DFT results

Formula  Space group  Functional  Remark  Formation energy [eV/atom]
HfTi$_{2}$VO$_{8}$  P2/m  LDA  doubtful: it includes the strain energy of another functional's geometry  -3.5